[DFT-PBEsol] sinoite (disilicon dinitride oxide), W replacing Si, 1 in every 24 substituted (remark: doubtful: two programs disagree under PBEsol): largest local magnetic moment (spin contribution) = 0.812 μB
[MS0] Y2MnSnO6 (R3): largest local magnetic moment (spin contribution) = 4.525 μB
[PBEsol+U] NiZnGeO4 (Cmcm) (remark: not the ground state): largest local magnetic moment (spin contribution) = 1.762 μB
[HISS] aluminium tetraoxycarbide (Cmc21), Nb replacing Al (site 3 of 3), 6.25% Nb doping (remark: doubtful: differences from other cells or methods may come from unequal k-meshes, smearings or other settings): largest local magnetic moment (spin contribution) = 0.923 μB